DFT results

| Crystal | Symmetry | System | Method | Remark | Result |
|---|---|---|---|---|---|
| amorphous In-Ga oxide (In:Ga = 3:1) | - | In atom (neighbours O at 2.15, 2.17, 2.17, 2.19, 2.19 and 2.23 Å; nearest metal In at 3.19 Å; 2.63 Å from the defect) at interstitial H (charge +1; as a hydroxyl; nearest metals In at 2.6 Å, In at 2.6 Å, Ga at 2.8 Å, In at 2.8 Å and In at 3.2 Å) | DFT (r2SCAN) | not checked against measurements; a learned potential made the glass; includes a lasting rearrangement of the glass; without the cell's charged background, about 0.2 eV higher per unit of positive charge; with the core hole its sign may differ | In 1s binding energy shift in the initial-state approximation, relative to the In mean in the pristine film -0.16 eV; initial-state indium 1s core-electron binding energy minus that of the same atom without the defect 0.21 eV |
| clean Rh(111) | - | Si atom (in C2H6NSi; bonded to N, and to 3 Rh of the surface) of reacted SiH3(NMe2) (split into C2H6NSi (on Rh) and 3 × H (on Rh)), at a coverage of 1.01/nm² | RPBE ΔSCF on r²SCAN+rVV10 geometries | not checked against measurements; other products may be lower | core-level Si 2p3/2 binding-energy shift (relative to Si bonded to 3 H and N in gaseous SiH3(NMe2), after adding the adsorbate-free surface's work function) -2.29 eV |
| C15 Pd2Ca | - | geometry optimized at the r²SCAN level | HSE06 + Boltzmann transport with a constant mean free path | the same calculation in r2SCAN missed its lab check | low-field ordinary Hall constant at 295 K (positive if hole-like) -10.1 ×10⁻¹⁰ m³/C |
| aqueous-phase ligand substitution [Ca(H2O)8]²⁺ + H3SiO4⁻ → [Ca(H3SiO4)(H2O)6]⁺ + 2 H2O | - | ligand, in any protonation state: silicate | r²SCAN-D4/SMD//B3LYP-D4 with 12 explicit outer waters | the same calculation in ωB97M-V/SMD missed its lab check; the method's mean absolute error on like measurements is 1.9 log units | log10 of the association constant at 25 °C 1.7 |
| TS of the silylation TiF4(g) + SiHCl3(g) → Ti(SiCl3)F3(g) + HF(g) | - | singlet PES | ωB97X-D3(BJ) | - | Ti···F separation in the bond undergoing cleavage 2.03 angstrom; Mayer bond order of the breaking Ti–F bond 0.45; H···Si separation in the bond undergoing cleavage 1.88 angstrom; Mayer bond order of the breaking H–Si bond 0.25; forming Ti–Si bond length 2.77 angstrom; Mayer bond order of the forming Ti-Si bond 0.64 |
| cubic Al2Au | Fm-3m | interstitial O (O_{i}) diffusion, at the highest-energy saddle point for 3D diffusion, O coordinated by 3 Al | DFT (r2SCAN) | - | QTAIM atomic charge q(O) -1.60 e; volume of the O atom's Bader basin 13.5 Å^3 |
| clean Ru(0001) | - | Hf atom (in C11H13Hf; bonded to H and 11 C, and to 2 Ru of the surface) of reacted HfCp2Me2 (split into C11H13Hf (on Ru) and CH3 (on Ru)), at a coverage of 0.99/nm² | r²SCAN on r²SCAN+rVV10 geometries | other products may be lower | ground-state Bader charge of Hf 1.84 e; final-state Bader charge of Hf, including the core-hole charge 1.50 e; adsorbate's uptake of Bader electrons in response to core ionisation (overstates the charge transfer) 1.13 |
| pristine rutile TiO2(110) after adsorption of 1.7 HCl/nm² | - | reaction HCl(g) → HCl(surface, split or whole), simulation cell with a 1.15 nm² cross-section parallel to the surface | RPBE//r²SCAN+rVV10 | not checked against measurements; sensitive to the slab's thickness | ΔEr averaged over coverage from 0 to this value -0.66 eV; coverage-averaged reaction energy, 0.9 nm⁻² → this coverage -0.62 eV |
| cubic ScAl3 | Pm-3m | F bound to the Sc vacancy, nearest neighbors of F: 3 Al | PBEsol on rescaled r²SCAN geometries | not checked against measurements | interstitial F–vacancy binding energy without zero-point correction (positive = attractive) 0.92 eV; Eb(F–vacancy) for interstitial F (positive = bound, incl. r²SCAN ZPE) 0.92 eV |
| nitrogen incorporated in place of oxygen in an amorphous Ga-Zn-O network (Ga-to-Zn ratio of 1 to 5) | - | O site originally coordinated by Ga (1.87 Å) and three Zn (2.02, 2.03 and 2.12 Å) | hybrid DFT (HSE06) | a learned potential made the glass; not checked against measurements, and a related check on crystals missed; one site in one model | (−/+) CTL above the VBM 1.33 eV |
| Ga-Zn-O in the amorphous phase (Ga:Zn at. ratio 2:1) | - | Ga atom (bonded to 4 O at 1.82 to 1.88 Å), quenched structure 2, no defects | DFT (r2SCAN) | such values missed their lab check; a learned potential made the glass | ⁷¹Ga NMR quadrupolar coupling parameter C_Q -13.6 MHz; EFG asymmetry parameter η 0.33 |
| N2H4 adsorbed on Mo(110) precovered with 7.1 F per nm² | - | 1.12 nm² cell | rev-vdW-DF2 | this method missed its lab check on clean surfaces; the layer rearranges into a higher form than its reference, and a lower one may exist | chemisorption or physisorption energy (negative if bound) -1.83 eV; change in E_ads with respect to the pristine surface (positive = less strongly bound) -0.10 eV |
| amorphous SiO2 with 4.1 OH groups/nm² | - | C atom (in C4H10OSi; bonded to 3 H and O) of the adsorbed product of the step O-H* + O-Si(nPr)(OMe)2* → (O)2Si(nPr)(OMe)* + MeOH (earlier: Si(nPr)(OMe)3 binds at O-H and loses OMe as MeOH), at a coverage of 0.69/nm² | r²SCAN on r²SCAN+rVV10 geometries | one small patch, and a learned potential made the glass; the surface is metastable, as it has a lower form; the product may have lower forms | ground-state Bader charge of C 0.47 e; final-state Bader charge of C, including the core-hole charge -0.59 e; adsorbate's uptake of Bader electrons in response to core ionisation (overstates the charge transfer) 0.09 |
| tetragonal Al2Cu | I4/mcm | B bound to the Cu vacancy, relative to the vacancy-free host, B adjacent to 2 Cu and 8 Al, B2H6 as B source and H2 as by-product, pure Cu as reservoir for the removed Cu | DFT (r2SCAN) | not checked against measurements | solution energy without ZPE correction 1.74 eV; heat of solution with zero-point correction 1.35 eV |
| hydrogen-terminated Si(110) surface | - | reaction Ga(CH3)3(g) + H* → Ga(CH3)2* + CH4(g) (exchange with a surface group; the two bonds swap partners) at a surface Si atom, calculated in a cell of 1.25 square nanometers | transition-state theory on HSE06-D3(BJ)//r²SCAN+rVV10 with a CCSD(T) cluster correction | not checked against measurements | lg(k/s⁻¹) for passage over the barrier from the adsorbed state at 800 °C 4.7; lg(k/s⁻¹) for passage over the barrier from the adsorbed state at 1000 °C 5.8 |
| gaseous SiMe3(NEtMe) | - | name: (ethylmethylamino)trimethylsilane | binary-encounter-Bethe (BEB) theory on Hartree-Fock orbitals with an ωB97M-V threshold | not checked against measurements | electron collisional ionisation rate coefficient in a Maxwellian plasma with kT_e = 2 eV 5.8e-16 m³/s; electron collisional ionisation rate coefficient in a Maxwellian plasma with kT_e = 3 eV 4.2e-15 m³/s; electron collisional ionisation rate coefficient in a Maxwellian plasma with kT_e = 5 eV 2.7e-14 m³/s; electron collisional ionisation rate coefficient in a Maxwellian plasma with kT_e = 10 eV 1.5e-13 m³/s |
| orthorhombic Ru2Si | Pnma | - | hybrid DFT (HSE06) | not checked against measurements | specific Sharvin conductance, (001) plane 0.522 ×10¹⁵ S/m²; specific Sharvin conductance, (100) plane 0.440 ×10¹⁵ S/m²; specific Sharvin conductance, (010) plane 0.761 ×10¹⁵ S/m²; specific Sharvin conductance, (110) plane 0.652 ×10¹⁵ S/m²; specific Sharvin conductance, (101) plane 0.500 ×10¹⁵ S/m²; specific Sharvin conductance, (011) plane 0.710 ×10¹⁵ S/m² |
| the aqueous cleavage of the Si-C bond of Si(OH)3-CH2CH2SiH3 (a cluster model of SiC or SiCO) by OH⁻ | - | 3 further explicit waters, etchant at 1 mol/L, associative path | r²SCAN-D4/SMD//B3LYP-D4 | this method missed its lab check; the change with temperature is unreliable | log10(k_Eyring/s⁻¹) per bond at 80 °C with 1 mol/L etchant -8.5 |
| gaseous SnMe2(NC4H8) | - | name: dimethyl(pyrrolidino)tin | ωB97M-V//ωB97X-D3(BJ) | not checked against measurements | first adiabatic ionization energy 5.91 eV |
| atomic F adlayer on Al/Ir-terminated IrAl(110) | - | 1.02 nm² of surface per periodic cell | RPBE//rev-vdW-DF2 | not checked against measurements; the surface itself rearranges | mean reaction energy per adsorbate for forming the adlayer from F2(g), at 3.9 nm⁻² -3.11 eV; mean reaction energy per adsorbate for forming the adlayer from F2(g), at 5.9 nm⁻² -3.09 eV; mean reaction energy per adsorbate for forming the adlayer from F2(g), at 7.8 nm⁻² -3.08 eV; mean reaction energy per adsorbate for forming the adlayer from F2(g), at 9.8 nm⁻² -3.07 eV |
| SiHCH2CHCH2(ads) → SiCH2CHCH2(ads) + H(ads) on CoSi2(110) with mixed Co/Si termination | - | - | harmonic transition-state theory on optB88-vdW//rev-vdW-DF2 | the same calculation in rev-vdW-DF2 missed its lab check on barriers; the saddle has no imaginary mode on a rigid slab | log10(k_rev/s⁻¹) at 300 °C, per site at unit coverages 9.8 |
| clean α-Al2O3(0001) surface | - | ordered monolayer of the carboxylic acid C13H26O2 (R-COOH → RCOO* + H*, R = dodecyl, H* on a surface anion), packing density 2.56 molecules/nm², 1 per supercell | optB88-vdW on rev-vdW-DF2 geometries | not checked against measurements | monolayer formation energy per molecule from the uncoated substrate and the vapor (negative values favorable) -3.52 eV |
| SiHI3(ads) on Cu(111) | - | - | rev-vdW-DF2 | this method missed its lab check on binding energies; some starts fell apart, so it may be short-lived | adsorption Gibbs free energy ΔG_ads(T, p) at T = 200 °C and p = 10 Pa, harmonic approximation 0.41 eV; adsorption Gibbs free energy ΔG_ads(T, p) at T = 300 °C and p = 10 Pa, harmonic approximation 0.67 eV; adsorption Gibbs free energy ΔG_ads(T, p) at T = 400 °C and p = 10 Pa, harmonic approximation 0.92 eV |
| gas-phase dissociation SH(NEtMe) → SH + NEtMe | - | - | CCSD(T)//ωB97X-D3(BJ) | not checked against measurements | bond dissociation energy D_0 2.50 eV |